When Na2SiMoO6 in R-3, #148 is calculated with LAK (remark: doubtful), the average electron effective mass is 0.85 m0.